DFT results

When Sb-121 Mossbauer data on BaPt2Sb2 in C2/m is calculated with r2SCAN, the mean IS (vs. InSb) is 0.28 mm/s.

We ran r2SCAN on Sb-121 Mossbauer data on K2Sb2(SO4)F6 in P2_1/c and found that its mean IS (vs. InSb) is -6.06 mm/s.